Within r²SCAN, an O atom (bonded to 2 In, 1 Ga and 1 Zn; 3.28 Å from the defect) at an O vacancy holding one H (charge -1; as H on metal; the missing O was bonded to 2 In and 1 Ga; nearest metals In at 1.9 Å, In at 2.5 Å, Ga at 3.1 Å, Ga at 3.7 Å and Ga at 3.8 Å) in amorphous InGaZnO4 (remark: not checked against measurements; a learned potential made the glass; it may ionize in a larger cell; metals trap two of the electrons, and in HSE06 such forms are almost never as stable as charge +1; without the cell's charged background, about 0.2 eV higher per unit of positive charge; with the core hole its sign may differ) is found to have an O 1s binding energy shift in the initial-state approximation, relative to the O mean in the pristine film of 0.23 eV and an initial-state ΔBE(O 1s) vs. the same atom without the defect of -0.14 eV.